Simulation summary

Compound  Symmetry  Functional  Minimum interatomic distance [angstrom]
Mo2 Si6 Ta1  C2/m  r²SCAN  2.612
Br2 Cl4 Cs2 Hf1  C2/m  HSE  2.452